Simulation summary

formula & symmetry & case & functional & result \\
\hline
Zn4InScO7 & P63/mmc & +3% biaxial strain in the (0001) plane & GGA-PBE & calculated smallest direct gap 1.145 eV \\
Sr$_3$Sn$_2$Te$_7$ & #139 & at 2 GPa & MACE-MPA-0 (machine-learned potential) & volume 35 Å³ per atom \\